Computed values

At the r²SCAN level, FePd4Au3 [#123] shows a resistivity–mean free path product along the worst axis of 18.9 ×10⁻¹⁶ Ω m² and a degree of transport spin polarisation of 57 %.

At the r²SCAN level, TaMnRuPt [Pmmm] shows a Fermi-level DOS projected onto Ta 5d orbitals (per eV per Ta atom) of 0.69, a Fermi-level DOS projected onto Mn 3d orbitals (per eV per Mn atom) of 0.59, a Fermi-level DOS projected onto Ru 4d orbitals (per eV per Ru atom) of 0.34 and a Fermi-level DOS projected onto Pt 5d orbitals (per eV per Pt atom) of 0.22.

According to r2SCAN+rVV10, C11H16N2O3 [#2] has an E(VB) − E(VB−1) of 0.19 eV.

At the r²SCAN level, YNiCu2Ga [#44] shows a DOS(EF) of 0.55 per eV per atom.

At the r2SCAN+rVV10 shifted to the HSE06 gap level, Li2AgOsCl8 [P-1] shows an index of refraction at 589 nm for light polarized 4° from the c-axis of 1.41, a n(589 nm) at 35° from the b axis of 2.04 and a refractive index at 589 nm in a direction 45° from the a axis of 2.37.

According to r²SCAN, YbNiB4 [#55] has a net spin moment of 0.0 μ_B/atom.

According to r2SCAN+U, LaNi2O4 [C2/c] has an average Bader volume of La of 17.3 Å³, an average Bader volume of Ni of 9.6 Å³ and an average Bader volume of O of 11.9 Å³.

According to r²SCAN, Ni2IrZn8 [#12] has a real part of the dielectric function at 633 nm of -2.5 and an imaginary part of the dielectric constant at a wavelength of 633 nm of 17.

According to HSE06, Ba4Ti2IrO10 [#64] has a largest absolute integrated magnetization in any Ir atomic sphere of 0.48 Bohr magnetons and a largest absolute integrated magnetization in any O atomic sphere of 0.11 Bohr magnetons.

At the r2SCAN+U level, SnV6O12 [#148] shows a net spin moment of 0.5 μ_B/atom.

According to r2SCAN with spin–orbit coupling, CsHg(NO3)Cl2 [#194] has a spin-orbit-induced spin splitting in the valence band of 0.00 meV, a valence-band spin-splitting coefficient α of 0.00 eV Å, a conduction-band spin splitting Δc of 0.00 meV and a spin-splitting parameter α of the conduction band of 0.00 eV Å.

According to r2SCAN+rVV10, RbNa4Br5 [#12] has a dNN(Na–Br) of 2.90 angstrom and a dNN(Rb–Br) of 3.25 angstrom.

At the r²SCAN level, Rb3CeAc3O8 [#166] shows a calculated energy band gap of 2.6 eV.

At the r²SCAN level, ZrSb4O12 [#139] shows a hull distance of 74 meV/atom, an E_coh of 4.69 eV per atom, a volumetric mass density of 5.86 g/cc and a formation energy per atom including spin-orbit coupling of -1.742 eV per atom.

At the r2SCAN+rVV10 level, KLi2LaBr6 [R3] shows a dNN(Li–Br) of 2.67 angstrom, a dNN(La–Br) of 2.96 angstrom and a dNN(K–Br) of 3.15 angstrom.

At the r²SCAN level, MgFe6P4 [P-6m2] shows an average Bader volume of Mg of 5.2 Å³, an average Bader volume of Fe of 10.5 Å³ and an average Bader volume of P of 16.0 Å³.

At the r2SCAN shifted to the HSE06 gap level, Ca2Al2Hf2O9 [#60] shows a direct optical absorption onset E_onset at 1 μm⁻¹ of 6.91 eV, a calculated blueshift of the absorption onset from the bandgap of 0.07 eV, a direct optical absorption onset E_onset at 10 μm⁻¹ of 7.12 eV, a direct contribution to the absorption coefficient at 589 nm of 0.00 per μm and an ideal solar cell efficiency η (thickness L = 0.5 μm, direct absorption) of 0.0 %.

According to r2SCAN+rVV10, NaBeCrTe3 [Cmcm] has an average volume per atom of 25 Å3/atom.

According to r²SCAN, La6Ag5Zn [#71] has a reflectivity (450 nm) of 47 %, a reflectivity (550 nm) of 54 %, a reflectivity (633 nm) of 53 % and a reflectivity (650 nm) of 54 %.

According to r²SCAN, Sr2IrAu3Ge4 [P-4m2] has a plasma frequency ωp of 4.79 eV, an rms band velocity at the Fermi level of 6.14 ×10⁵ m/s, a product of resistivity and mean free path of 14.3 ×10⁻¹⁶ Ω m², a minimum plasma frequency of 2.90 eV, a largest principal value of ωp of 5.50 eV and a product of bulk resistivity and mean free path (ρ0λ) along the optimal axis of 10.5 ×10⁻¹⁶ Ω m².

At the r²SCAN level, Sc10As3Se3 [#189] shows a per-atom electron population of the occupied Se(4p) states of 4.6 and a Se 4p-band center vs. EF (occupied states) of -5.48 eV.

At the r²SCAN level, Sr2Cu2Ga3 [#12] shows a real part of the dielectric function at 633 nm of -5.8 and an imaginary part of the dielectric constant at a wavelength of 633 nm of 13.

According to r²SCAN, Ba2Zn4SnSi3 [#115] has an unscreened intraband plasma energy of 4.38 eV, a lowest bare plasma energy over all polarisations of 1.14 eV, a lowest plasmon frequency of 12.45 eV, an opaque-surface solar absorptance α_sol of 44 %, a T_lum (film thickness 10 nm) of 20 % and a hyperbolic window width of 0.33 eV.

According to r2SCAN+rVV10, Cu2GeTe4 [#121] has an average Bader charge of Cu of 0.18 e, an average Bader charge of Ge of 0.38 e and an average Bader charge of Te of -0.18 e.

At the r²SCAN level, Mg3Rh2Au [Cmmm] (remark: metallic, and in good metals electrons carry most of the heat) shows an electronic thermal conductivity κe at 300 K estimated using the Wiedemann-Franz law of 150 W/(m K), a bulk-to-shear modulus ratio of 1.87, a longitudinal acoustic velocity of 4.88 km/s, a transverse elastic wave velocity vt of 2.73 km/s, an average sound speed v_avg of 3.04 km/s, a Debye temperature (ΘD) of 363 K and a minimum lattice thermal conductivity κ_min of 0.93 W/(m K).

At the r2SCAN+rVV10 level, In2SbSe [#123] shows a dNN(In–Sb) of 2.94 angstrom and a dNN(In–Se) of 2.94 angstrom.

At the r²SCAN level, La4Zn2InAl [#166] shows a stiffness coefficient c11 of 87.5 GPa, a stiffness coefficient c12 of 32.5 GPa, a stiffness coefficient c13 of 25.7 GPa, a stiffness coefficient c33 of 93.6 GPa, a stiffness coefficient c44 of 20.9 GPa and a stiffness coefficient c14 of -9.4 GPa.

At the r²SCAN level, SrScPt [#129] shows an unscreened intraband plasma energy of 2.88 eV, a lowest bare plasma energy over all polarisations of 1.71 eV, a lowest plasmon frequency of 10.23 eV, a plasmonic FOM (−Re ε/Im ε) at 633 nm of 0.41, an opaque-surface solar absorptance α_sol of 49 % and a T_lum (film thickness 10 nm) of 44 %.

According to r2SCAN+rVV10, C13H14ClN3O2 [#4] has an E(VB) − E(VB−1) of 0.00 eV.

At the r²SCAN level, Cu4AlS4 [#121] shows an interband part of Im ε(ω) at a photon energy of 3 eV of 2.7 and an interband part of Im ε(ω) at a photon energy of 5 eV of 9.4.

According to r2SCAN+rVV10, In2SiSeS2 [#2] has an in-plane conduction-band effective mass of 0.41 mₑ, an electron DOS effective mass of 1.2 mₑ, an electron effective density of states (Nc) at 300 K of 3.2e+19 per cm³, a gap to the next-higher conduction band of 0.52 eV, a hole effective mass of 0.86 mₑ and an in-plane effective mass of holes of 0.88 mₑ.

According to r²SCAN, Ba3Ag4Al2 [#12] has a real part of the dielectric function at 633 nm of -5.0 and an imaginary part of the dielectric constant at a wavelength of 633 nm of 11.